According to DFT-r2SCAN, substitutional F on the O site paired with interstitial H in ordered Hf0.5Zr0.5O2 in Pc, No. 7 (on the O site with 1 Hf + 2 Zr neighbours at a mean 2.11 Å, net spin 1 μB at charge +1 and 0 μB at charge 0, in a metastable form at charge 0) (remark: one charge is never the lowest (negative U); such values missed their lab check) has a relaxation energy (charge +1, from the geometry of charge 0) of 1.18 eV, a Huang Rhys factor (charge +1, from the geometry of charge 0) of 46, an effective phonon energy (charge +1, along the +1/0 configuration coordinate) of 21 meV and an effective phonon energy (charge 0, along the +1/0 configuration coordinate) of 24 meV.

According to r²SCAN+rVV10//rev-vdW-DF2, the elementary step CH3CH2CH3* + * → CH3CHCH3* + H* on Ni2Al3(10-11) with Al termination (remark: the same calculation in rev-vdW-DF2 missed its lab check) has an activation barrier from the adsorbed reactant of 1.08 eV and an energy of the transition state relative to the gas-phase reactant of 0.78 eV.

According to optB88-vdW on rev-vdW-DF2 geometries, an ordered monolayer of the carboxylic acid C11H5F17O2 (R-COOH → RCOO* + ½ H2, R = 1H,1H,2H,2H-perfluorodecyl) on bare Re(0001) (3.81 molecules per nm², 1 per cell) (remark: not checked against measurements; noisy by about 0.05 eV) has a work function of the uncoated surface of 5.26 eV.

According to ωB97M-V/SMD//B3LYP-D4, TS1 for aqueous HO2⁻ oxidation of the Si-Si bond in the silicon cluster Si(SiH3)(OH)2-SiH3 (no further explicit waters, etchant at 1 mol/L, multistep oxidation; at this point: Si-O forms and H transfer) has a Si-Si Wiberg bond order (bond to the leaving group) of 0.89, an intrinsic atomic orbital charge on the central Si of 1.11 e, an intrinsic atomic orbital charge on the leaving Si of 0.28 e and a Si-O Wiberg bond order (forming bond) of 0.15.

According to r²SCAN+rVV10, the ligand transfer Cl* + H(Me2amd) → Me2amd* + HCl (Me2amd = N,N'-dimethylacetamidinate), which hands Me2amd to a top Ga atom (originally bonded to 3 N and 2 Cl) on GaN(0001) with 3 Cl per 4 outermost Ga atoms (1.05 nm² cell) (remark: this method missed its lab check on barriers; a higher saddle may lie on the way; a lower path may exist; the polar slab has an unscreened field; the saddle may be that of another motion) has an activation barrier (from the adsorbed state) of 1.53 eV, a transition-state energy (relative to the separated reactants) of 1.07 eV and a reverse barrier (from an intermediate) of 0.94 eV.

According to r²SCAN ΔSCF on r²SCAN+rVV10 geometries, an O atom (in CH3AlClO3; bonded to C and O; accepting an H bond from O) of the adsorbed product of the step O-AlMeCl* + O3 → O-AlCl(OOOMe)* (earlier: AlMe2Cl monomer binds at O-H and loses Me as CH4) on hydroxylated α-Al2O3(0001) surface with 15.3 bridging OH groups per nm² (coverage 0.73 per nm²) (remark: its lab check passed, but had no case like this; the product may have lower forms; less sure, as electrons probably drifted into a level that the hole pulls down) has a core-level O 1s binding energy (from the vacuum level of the adsorbate-free surface, calibrated to one measured line) of 537.43 eV, a core-level O 1s binding-energy shift (relative to the substrate's own line) of 3.19 eV and a final-state (screening) part of the O 1s shift (relative to the substrate's own line) of 0.01 eV.

According to DFT-HSE06, substitutional Sc on the Hf site in zircon-type hafnium silicate (charge 0, spin 1/2, about C1 symmetry, nucleus: O with 1 Si at 1.63 Å, 1 Sc at 2.17 Å and 1 Hf at 2.20 Å, 2.62 Å from the atom with the most spin) (remark: a lower, rearranged state exists) has an isotropic ¹⁷O hyperfine coupling a of -6.85 MHz, an axial ¹⁷O hyperfine coupling b (A∥ = a + 2b) of -3.21 MHz, a net spin on the atom (in its Voronoi cell) of 0.017 electrons, a net s spin on the atom (in its PAW sphere) of 0.001 electrons and a net p spin on the atom (in its PAW sphere) of 0.015 electrons.

At the DFT-r2SCAN level, substitutional N on the Se site paired with substitutional N on the Se site in 2H-tungsten diselenide in P6_3/mmc, No. 194 (2H polytype, at the measured lattice, charge 0, Cs symmetry, local vibrational mode: the 4th highest of 8, shared by the defect's N and N) shows a share of the mode's kinetic energy (on the other of the defect's two N) of 0.48, a share of the mode's kinetic energy (on one of the defect's two N) of 0.47, a share of the mode's kinetic energy (on a W 2.00 Å from the defect's N) of 0.03 and an angle of the motion from the c axis (for the other of the defect's two N) of 25 degrees.